First-principles data

Task: estimate the MACE-MPA-0 (machine-learned potential) result for ordered ZnS0.5Se0.5 (Pmmn).
Answer: ΔH_f -0.46 eV/atom

Q: What does r²SCAN give for Br2 Cl4 Se1 Tl2 (I4/mmm)?
A: The ΔH_f is -0.77 eV/atom.

Q: What does LDA give for Nb1 Re1 Se2 Te2 (P-6m2) (remark: doubtful: it includes the strain energy of another functional's geometry)?
A: The ΔH_f is -0.24 eV/atom.

Task: estimate the r²SCAN result for Co2 Cu1 O4 Pd1 (P2/m).
Answer: ΔH_f -1.10 eV/atom

Q: What does r²SCAN give for Ca2 Ir1 O4 (I4/mmm)?
A: The ΔH_f is -2.14 eV/atom.

Q: What does PBEsol give for Ba2 Cu1 In4 Ir1 (Amm2)?
A: The ΔH_f is -0.35 eV/atom.

Q: What does PBEsol give for Mg3Cd3Se4Te2 (P3m1)?
A: The ΔH_f is -0.77 eV/atom.

Task: estimate the HSE06 result for Au3 Co2 Fe2 Pd5 (Cm) (remark: doubtful: it includes the strain energy of another functional's geometry).
Answer: ΔH_f -0.25 eV/atom